DFT (PBEsol) run on spinel MgAl2S4, neutral point defect v_Mg, 28-atom cell, from the pure elements (remark: doubtful) finished: defect formation energy = 5.16 eV
SevenNet-l3i5+D3(BJ) (machine-learned potential) run on Si6GeC5 (P31m, no. 157), neutral point defect Si_C (site 1 of 2), 36-atom cell, from the pure elements finished: defect formation energy = 2.95 eV
DFT (PBEsol) run on intermetallic TiNbCo4 (F-43m, no. 216), neutral point defect v_Co, 24-atom cell, from the pure elements finished: defect formation energy = 2.20 eV
DFT (PBEsol) run on scandium indium aluminum oxide ScInAl2O6 (P-3m1, no. 164), neutral point defect v_O (site 1 of 3), 30-atom cell, from the pure elements finished: defect formation energy = 6.65 eV